DFT results

Q: What does r2SCAN+SOC give for Ga6P3Sb2As (C2) (remark: doubtful: it includes the strain energy of another functional's geometry)?
A: The formation energy per atom is -0.36 eV/atom.

Task: estimate the PBE+D3(BJ) result for AgF2 (silver(II) fluoride) (P2_1/c).
Answer: formation energy per atom -1.09 eV/atom
As measured, AgF2 (Pbca) has a formation enthalpy of -370 kJ/mol (298 K).

Q: What does DFT-PBE give for ferroelectric lithium niobate (remark: doubtful: it includes the strain energy of another functional's geometry)?
A: The formation energy per atom is -2.55 eV/atom.
Experiment gives LiNbO3 (R3c) a formation enthalpy of -1338 kJ/mol.

Task: estimate the DFT-PBE result for KNa2SbS4 (I-42m).
Answer: formation energy per atom -0.82 eV/atom